First-principles data

Compound; Case; Functional; Remark; Result
reaction AlH(CH3)2* → Al(CH3)2* + H* on Al/Ni-terminated NiAl(110) with 2.4 dmap (1-dimethylamino-2-propoxide) per nm² preadsorbed; 1.64 nm² cell, dmap: 1-dimethylamino-2-propoxide; RPBE//rev-vdW-DF2; "the layer has a lower arrangement that the search missed; any barrier to entering the layer is left out; only an estimate, as no saddle converged"; apparent activation barrier, referenced to the gas-phase reactant -0.43 eV
Rh(CH2CHCH2)3* → Rh(CH2CHCH2)2* + CH2CHCH2* on Rh(111) with 1.9 CH2CHCH2/nm² preadsorbed; supercell area of 1.57 nm²; r2SCAN+rVV10//rev-vdW-DF2; "the same calculation in rev-vdW-DF2 missed its lab check on clean surfaces' barriers; the barrier may be far too high, as the path may not begin at the reactant's lowest pose; any barrier to entering the layer is left out; DFT didn't follow the whole path; the slab's lower magnetic state isn't used"; apparent activation barrier, referenced to the gas-phase reactant -1.16 eV
Cu(dmap)2* to Cu(CH3N(CH3)CH2CH(CH2)O)(dmap)* + H* step on Al-terminated θ-CuAl2(001) at a CH3CH(CH2)CH3 precoverage of 2.7 per nm²; 1.83 nm² cell, dmap: 1-dimethylamino-2-propoxide; rev-vdW-DF2; "this method missed its lab check on clean surfaces' barriers; the surface itself rearranges; the layer rearranges into a higher form than its reference, and a lower one may exist; the search may have missed a lower arrangement of the layer; any barrier to entering the layer is left out"; apparent activation barrier, referenced to the gas-phase reactant -2.30 eV
reaction Ru(CH2CHCHCH2)(PhEt)* → Ru(PhEt)* + CH2CHCHCH2* on Ru(0001) precovered with 5.0 O per nm²; 1.59 nm² cell, PhEt: ethylbenzene; optB88-vdW//rev-vdW-DF2; "the same calculation in rev-vdW-DF2 missed its lab check on clean surfaces' barriers; the barrier may be far too high, as the path may not begin at the reactant's lowest pose; DFT didn't follow the whole path"; "apparent activation barrier, referenced to the gas-phase reactant -1.58 eV; transition-state destabilisation relative to the clean surface, both energies referenced to the gas (positive = less stable) 1.08 eV"
elementary step O2* → 2 O* on the Si termination of tetragonal WSi2(112) at a precoverage of 12.9 O nm⁻²; supercell area of 1.24 nm²; optB88-vdW//rev-vdW-DF2; "the same calculation in rev-vdW-DF2 missed its lab check on clean surfaces' barriers; the surface itself rearranges; the layer rearranges into a higher form than its reference, and a lower one may exist; may include a further rebuilding of the surface; any barrier to entering the layer is left out"; apparent activation barrier, referenced to the gas-phase reactant -2.40 eV
H2O(a) → OH(a) + H(a) on Ir(211) precovered with 1.6 hexafluoroacetylacetonato ligands/nm²; 1.82 nm² cell, hfac: hexafluoroacetylacetonate; rev-vdW-DF2; "this method missed its lab check on clean surfaces' barriers; any barrier to entering the layer is left out"; apparent activation barrier, referenced to the gas-phase reactant -0.16 eV
reaction Ru(dmbd)(CO)3* → Ru(CO)3* + dmbd* on Al-terminated RuAl(100) precovered with 4.3 C2H5 per nm²; 1.61 nm² cell, dmbd: 2,3-dimethylbutadiene; RPBE//rev-vdW-DF2; "a lower path may have been missed; DFT didn't follow the whole path"; apparent activation barrier, referenced to the gas-phase reactant 3.18 eV
RhF6* ⟶ RhF5* + F* on a 7.6 nm⁻² Cl-precovered, Si-terminated RhSi(011) surface (MnP type, b < a < c); supercell area of 1.58 nm²; RPBE//rev-vdW-DF2; "the layer rearranges into a higher form than its reference, and a lower one may exist; any barrier to entering the layer is left out"; apparent activation barrier, referenced to the gas-phase reactant -2.16 eV
reaction Mo(PhMe)2* → Mo(cyclo[C(CH2)CHCHCHCHCH])(PhMe)* + H* on Mo(110) precovered with 9.1 H per nm²; supercell area of 1.75 nm²; optB88-vdW//rev-vdW-DF2; "the same calculation in rev-vdW-DF2 missed its lab check on clean surfaces' barriers; any barrier to entering the layer is left out"; apparent activation barrier, referenced to the gas-phase reactant -1.27 eV
reaction CH4* → CH3* + H* on Al-terminated γ-TiAl(110) precovered with 10.2 CH3 per nm²; supercell area of 1.37 nm²; r2SCAN+rVV10//rev-vdW-DF2; "the same calculation in rev-vdW-DF2 missed its lab check on clean surfaces' barriers; the layer has a lower arrangement that the search missed; the surface itself rearranges; counts from the reactant's rearranged layer; may include a further rebuilding of the surface; the slab's lower magnetic state isn't used"; "apparent activation barrier, referenced to the gas-phase reactant 2.08 eV; transition-state destabilisation relative to the clean surface, both energies referenced to the gas (positive = less stable) 0.67 eV"
Al(CH3)2Cl* → Al(CH3)2* + Cl* on F-precovered Al/Ir-terminated IrAl(110) (9.8 F/nm²); supercell area of 1.02 nm²; r2SCAN+rVV10//rev-vdW-DF2; "the same calculation in rev-vdW-DF2 missed its lab check on clean surfaces' barriers; the layer has a lower arrangement that the search missed; the saddle has no imaginary mode on a rigid slab; the surface itself rearranges; the layer rearranges into a higher form than its reference, and a lower one may exist; the search may have missed a lower arrangement of the layer; may include a further rebuilding of the surface"; apparent activation barrier, referenced to the gas-phase reactant -2.98 eV
the reaction SiH2I2* → SiHI2* + H* on Si-terminated CoSi2(111) precovered with 1.8 PF3 per nm²; 1.12 nm² cell; rev-vdW-DF2; "this method missed its lab check on clean surfaces' barriers; any barrier to entering the layer is left out"; apparent activation barrier, referenced to the gas-phase reactant -0.14 eV
reaction Al(CH3CH(CH2)CH3)3* → Al(CH3CH(CH2)CH3)2* + CH3CH(CH2)CH3* on Al/Cu-terminated η2-CuAl(001) (axes b < c < a); -; rev-vdW-DF2; this method missed its lab check; apparent activation barrier, referenced to the gas-phase reactant -1.36 eV
reaction Ni(EtCp)2* → Ni(cyclo[C(CHCH3)CHCHCHCH])(EtCp)* + H* on Ni/Si-terminated NiSi(111) precovered with 2.6 N(CH3)2 per nm²; supercell area of 1.54 nm²; r2SCAN+rVV10//rev-vdW-DF2; "the same calculation in rev-vdW-DF2 missed its lab check on clean surfaces' barriers; any barrier to entering the layer is left out"; apparent activation barrier, referenced to the gas-phase reactant -0.30 eV
SiH3Cl(ads) → SiH2Cl(ads) + H(ads) on Ti5Si3(0001) with mixed Si/Ti termination; -; rev-vdW-DF2; "this method missed its lab check; the saddle has no imaginary mode on a rigid slab; the program warned about an electronic state; the barrier may be too low, as DFT didn't follow the whole path; it probably has a faster way to split"; apparent activation barrier, referenced to the gas-phase reactant -2.31 eV
SiH3CH3(ads) → CH3(ads) + SiH3(ads) on Si-terminated MoSi2(112) (tetragonal phase) precovered with 8.1×10¹⁴ Cl atoms/cm²; supercell area of 1.24 nm²; RPBE//rev-vdW-DF2; "the layer has a lower arrangement that the search missed; the surface itself rearranges; the layer rearranges into a higher form than its reference, and a lower one may exist; may include a further rebuilding of the surface"; "apparent activation barrier, referenced to the gas-phase reactant 3.75 eV; transition-state destabilisation relative to the clean surface, both energies referenced to the gas (positive = less stable) 2.13 eV"
elementary step Si3H8* → SiH3SiHSiH3* + H* on the Si termination of Mo3Si(110) at 17.0 nm⁻² O precoverage; supercell area of 1.35 nm²; RPBE//rev-vdW-DF2; "the layer has a lower arrangement that the search missed; the saddle has no imaginary mode on a rigid slab; the surface itself rearranges; counts from the reactant's rearranged layer; the top may be too high, as its layer is in a higher form than the reactant's; the search may have missed a lower arrangement of the layer; may include a further rebuilding of the surface"; apparent activation barrier, referenced to the gas-phase reactant 2.15 eV
reaction SiH3CH3* → CH3* + SiH3* on Si-terminated NbSi2(10-12) precovered with 7.8 CH3 per nm²; supercell area of 1.53 nm²; optB88-vdW//rev-vdW-DF2; "the same calculation in rev-vdW-DF2 missed its lab check on clean surfaces' barriers; the barrier may be far too high, as the path may not begin at the reactant's lowest pose; the surface itself rearranges; the layer rearranges into a higher form than its reference, and a lower one may exist; may include a further rebuilding of the surface; only an estimate, as no saddle converged"; apparent activation barrier, referenced to the gas-phase reactant 1.44 eV
the reaction SiI3OCH(CH3)2* → CH3CH(CH3)O* + SiI3* on Si/Ti-terminated C54-TiSi2(131) (axes a < b < c); -; RPBE//rev-vdW-DF2; it probably has a faster way to split; apparent activation barrier, referenced to the gas-phase reactant -0.47 eV
transfer of a CH3CH(CH2)CH3 ligand from adsorbed Al(CH3CH(CH2)CH3)2(EtCp) to the Al-terminated Ni2Al3(10-11) surface, leaving Al(CH3CH(CH2)CH3)(EtCp)*; -; optB88-vdW//rev-vdW-DF2; "the same calculation in rev-vdW-DF2 missed its lab check; the barrier may be too low, as DFT didn't follow the whole path"; apparent activation barrier, referenced to the gas-phase reactant -1.62 eV
TiF4* → TiF3* + F* over Al-terminated Al3Ti(110) in the presence of 7.1 CH3 per nm²; supercell area of 1.4 nm²; r2SCAN+rVV10//rev-vdW-DF2; "the same calculation in rev-vdW-DF2 missed its lab check on clean surfaces' barriers; the layer has a lower arrangement that the search missed; counts from the reactant's rearranged layer; the top may be too high, as its layer is in a higher form than the reactant's; the search may have missed a lower arrangement of the layer; the layer is metastable"; "apparent activation barrier, referenced to the gas-phase reactant -0.80 eV; transition-state destabilisation relative to the clean surface, both energies referenced to the gas (positive = less stable) 0.72 eV"
surface reaction SiCl4* → SiCl3* + Cl* on nickel-terminated δ-Ni2Si(100) (axes b < a < c) precovered with 13.4 silicon atoms/nm²; supercell area of 1.05 nm²; RPBE//rev-vdW-DF2; the saddle is mainly another motion than the bond's breaking; apparent activation barrier, referenced to the gas-phase reactant 1.06 eV
reaction C2H2* → 2 CH* on Al/Co-terminated CoAl(110) precovered with 4.4 CO per nm²; supercell area of 0.91 nm²; r2SCAN+rVV10//rev-vdW-DF2; "the same calculation in rev-vdW-DF2 missed its lab check on clean surfaces' barriers; any barrier to entering the layer is left out; the slab's lower magnetic state isn't used"; apparent activation barrier, referenced to the gas-phase reactant -1.59 eV
reaction Si3H8* → SiH3SiH2* + SiH3* on Ru/Si-terminated CsCl-type RuSi(110) precovered with 7.2 Cl per nm²; supercell area of 0.97 nm²; RPBE//rev-vdW-DF2; "the surface itself rearranges; the layer rearranges into a higher form than its reference, and a lower one may exist; any barrier to entering the layer is left out; only an estimate, as no saddle converged"; apparent activation barrier, referenced to the gas-phase reactant 0.49 eV